Computed values

Compound  Space group  Case  Method  Remark  Energy relative to the ordered I4/mmm structure [meV/atom]
Sn2CdS3  Cmmm  Amm2 order  MACE-MPA-0 (machine-learned potential)  -  13.78
Bi₃La₄Te  P2/c  -  MS-PBEl  doubtful: it includes the strain energy of another functional's geometry  1.557
Ta2NbW5  Cmmm  -  rev-vdW-DF2  doubtful: it includes the strain energy of another functional's geometry  5.750
PtRhNiAl3  Cmmm  -  PET-OMAD-S (machine-learned potential)  -  4.822
HfTa₃O₈  Cmmm  -  DFT (PBEsol)  -  0.510
PdCo₂Fe₄Mn  P4/mmm  -  HSE06 hybrid DFT  doubtful: it includes the strain energy of another functional's geometry  29.33
Ni₂Fe₅Mn  P4₂/mmc  -  SOGGA  doubtful: it includes the strain energy of another functional's geometry  12.82
Sc₄SbTe₃  Pmmm  -  r2SCAN meta-GGA  doubtful: it includes the strain energy of another functional's geometry  2.352
Ti6MnCo  Pmmm  -  DFT-LDA  doubtful: it includes the strain energy of another functional's geometry  -5.921
GaIn₂PtZr₄  I4mm  -  GAM  doubtful: it includes the strain energy of another functional's geometry  7.375
AgTi₂  Cmcm  -  r2SCAN meta-GGA  doubtful: it includes the strain energy of another functional's geometry  148.4